Computed values

- amorphous InGaZnO4 of low density (4.75 g/cm³), O atom (bonded to 2 In and 1 Zn at 1.93 to 2.18 Å), defect-free, quenched sample 3: LAK on r2SCAN geometries (remark: such values missed their lab check; a learned potential made the glass; the sign means little, as η is near 1) nuclear quadrupole coupling constant C_Q of ¹⁷O -3.81 MHz
- polar orthorhombic (Pca21) ZrO2 with Y on 6.25% of the cation sites, Si on 3.12% of the cation sites and compensating vacancies on 1.56% of the O sites, stress-free, one quasi-random Zr29Y2SiO63 cell, single domain, axis 1 the long one and 3 along the polarization as counted from fluorite: r2SCAN+rVV10 clamped-ion elastic constant C33 426 GPa
- amorphous HfO2 with 5.0 F per nm² put in place of OH, relative to a starting surface with 6.7 OH per nm², reaction OH(surface) + 1/2 F2(g) → F(surface) + 1/2 O2(g) + 1/2 H2(g), 1.20 nm² cell: RPBE//r2SCAN+rVV10 (remark: not checked against measurements; a rebuilt layer, which a real surface needn't reach; one patch of a glass that a learned potential made) integral reaction energy at this coverage, averaged from zero coverage -0.88 eV
- interstitial O at the asymmetric 86° grain boundary (8 -9 1 5)/(4 -3 -1 -15) in hcp Ru, site ranked 136 of 143 from the most stable by a learned potential, 0.97 solute atoms per nm²: DFT (r2SCAN) (remark: not checked against measurements) E_seg relative to the most stable site in bulk Ru (negative if bound) -0.15 eV
- B at the Σ7 (321)[-111] symmetric tilt grain boundary in fcc Ir, one solute atom per 0.83 nm²: DFT (r2SCAN) (remark: only its sign was checked against measurements) Rice-Wang strengthening energy per solute atom (positive = strengthening, negative = embrittling), solute in its most stable site on either fracture surface -0.24 eV, segregation-induced change in ideal work of fracture per unit area, solute at its most stable site on either fracture surface -0.05 J/m²
- borosilicate glass (BSG) with 4 B atoms per 15 Si atoms (Si30B8O72 cell), reaction B-O + H2O → B-OH + H-O of one molecule with one B-O bond, at one 1.36 Å bond picked as typical, with the attacked B bonded to 3 O, and the leaving O to 1 B and 1 Si at an angle of 125° to the bond: r2SCAN+rVV10 (remark: the glass is a bond-switching model) ZPE(pre-reaction complex) − ZPE(free molecule) − ZPE(empty glass) 0.12 eV, ΔZPE‡ relative to the separated gas molecule and glass host 0.00 eV, zero-point vibrational energy correction to the reaction energy (isolated molecule and bare glass as reactants) 0.09 eV
- a-Si3N4 surface at coverages of 4.3 nm⁻² for NH2 and 4.3 nm⁻² for NH, surface N atom (bonded to 3 Si; 3.7 Å below the adsorbate-free surface's top heavy atom) beside intact adsorbed ZrCp(NMe2)3, coverage 0.86 per nm²: r2SCAN on r2SCAN+rVV10 geometries (remark: one small patch, and a learned potential made the glass; the surface is metastable, as it has a lower form; partly dissociated, with a bond stretched by over 18%; a bond of the surface opens) ground-state Bader charge of N -2.29 e, Bader atomic charge q(N) in the core-hole final state, hole charge counted -1.72 e
- α-quartz SiO2 [P3221], Sn on Si's site next to interstitial O, charge 0, C1 symmetry, local vibrational mode: the only one, in a phonon gap: DFT (r2SCAN) fractional contribution to the kinetic energy of the mode from one oxygen atom located 1.51 Å from the defect oxygen 0.55, fraction of the mode's kinetic energy localized on the defect's O atom 0.24, squared amplitude of the normalized mass-weighted eigenvector on a Si atom close to the defect 0.15, polar angle θ of the displacement relative to c (defect O) 26 deg
- B3 (zinc blende) AlN substitutionally doped with 4.17 cation% Be and 4.17 anion% O, stress-free, one quasi-random Al46Be2N46O2 cell: r2SCAN+rVV10 crystal volume per cation-sublattice site 20.61 Å³
- slab model of the orthorhombic Pca21 ZrO2 (001) surface (free-standing, 3 cation layers), polar axis c, with 1 × (F⁻ added on the positive face and O replaced by F on the negative face) per 27 Å² cell: r2SCAN on r2SCAN+rVV10 geometries (remark: not checked against measurements; rough, as the bare film leaves this phase) energy change relative to the clean slab per surface charge pair added, with HF uptake and H2O release (negative if favourable) -1.434 eV
- anti-CdI2-type dititanium oxide [P-3m1]: RPBE + Boltzmann transport with electron-phonon scattering (remark: the same calculation in r2SCAN missed its lab check on Hall coefficients for a constant mean free path) weak-field ordinary Hall coefficient at 295 K with the magnetic field along the a axis -3.76 ×10⁻¹⁰ m³/C, ordinary weak-field Hall coefficient at 295 K with the field along the c axis (negative for electron-like carriers) -0.881 ×10⁻¹⁰ m³/C, orientationally averaged weak-field ordinary Hall coefficient at 295 K -2.80 ×10⁻¹⁰ m³/C, lattice-scattering-limited Hall mobility at 295 K based on averages over directions 12 cm2/V·s
- isolated neutral Ca–In atom pair, lowest electronic state found, relative to the separate atoms: scalar-relativistic MP2 (remark: not checked against measurements) interaction energy at a separation of 1.3 Å 49.73 eV, interaction energy at a separation of 1.4 Å 34.81 eV, interaction energy at a separation of 1.5 Å 24.56 eV, interaction energy at a separation of 1.6 Å 17.48 eV, interaction energy at a separation of 1.8 Å 9.020 eV, interaction energy at a separation of 2 Å 4.626 eV
- amorphous In-Ga oxide (In:Ga = 1:5), O atom (of a hydroxyl; neighbours Ga at 1.89 Å (which has 4 O), Ga at 2.00 Å (5 O); H at 0.967 Å; 0.97 Å from the defect) at interstitial H (charge +1; as a hydroxyl; nearest metals Ga at 2.5 Å, Ga at 2.5 Å, Ga at 2.7 Å, Ga at 2.8 Å and Ga at 3.1 Å): LAK on r2SCAN geometries (remark: such values missed their lab check; a learned potential made the glass; the sign means little, as η is near 1) nuclear quadrupole coupling constant C_Q of ¹⁷O -7.38 MHz, quadrupolar asymmetry 0.94
- the gas-phase reaction AlMe → Al + Me: a collision-limit estimate on CCSD(T)//PBE0-D3(BJ) (remark: not checked against measurements) upper-bound log10 k(p→∞) at 200 °C, with k in s⁻¹ -16.3, upper-bound log10 k(p→∞) at 300 °C, with k in s⁻¹ -10.6, upper-bound log10 k(p→∞) at 400 °C, with k in s⁻¹ -6.6
- the aqueous cleavage of the Ge-S bond of Ge(OH)3-SGeH3 (a cluster model of sulfur-passivated germanium) by H2O2 (keeping its O-O bond), 3 further explicit waters, etchant at 1 mol/L, associative path: r2SCAN-D4/SMD//B3LYP-D4 (remark: this method missed its lab check; the change with temperature is unreliable) lg(k/s⁻¹) per bond from Eyring theory at 80 °C and c(etchant) = 1 mol/L -1.0
- InP (indium(III) phosphide) [F-43m], brittle cleavage on a (110) plane containing an interstitial hydrogen layer, 8.11 H per nm² or 2 per primitive cell of the plane, neutral cell, cut between atomic planes 2.09 Å apart, with In and P outermost on both sides: DFT (r2SCAN) (remark: the guests' form in the crystal is probably only metastable) unrelaxed separation energy at an opening displacement of 0.25 Å 0.143 J/m², unrelaxed separation energy at an opening displacement of 0.45 Å 0.380 J/m², unrelaxed separation energy at an opening displacement of 0.65 Å 0.655 J/m², unrelaxed separation energy at an opening displacement of 0.9 Å 0.993 J/m², unrelaxed separation energy at an opening displacement of 1.4 Å 1.527 J/m², unrelaxed separation energy at an opening displacement of 2.2 Å 1.956 J/m²